First-principles data

HSE06 on r²SCAN geometries gives an O atom (bonded to 2 Ga and 1 Zn; 3.07 Å from the defect) at interstitial H (charge -1; as a hydroxyl; nearest metals Ga at 2.4 Å, Ga at 2.5 Å, Zn at 2.5 Å, Zn at 3.2 Å and In at 3.4 Å) in amorphous InGaZnO4 of low density (4.75 g/cm³) (remark: such values missed their lab check; a learned potential made the glass; metals trap two of the electrons, and in HSE06 such forms are almost never as stable as charge +1; includes a lasting rearrangement of the glass) a ¹⁷O quadrupolar coupling constant C_Q of 5.36 MHz.